DFT results

When a complex of an aluminum dopant on a titanium site and an oxygen-site vacancy (Al_Ti–V_O) in rutile TiO2 (charge 0, spin 1/2, about C1 symmetry, nucleus: Ti with 6 O at 1.91 to 2.01 Å, 3.54 Å from the atom with the most spin) is calculated with HSE06 (remark: not checked against measurements), the quadrupole coupling eQVzz/h of ⁴⁷Ti is 15.3 MHz and the field-gradient asymmetry η is 0.64.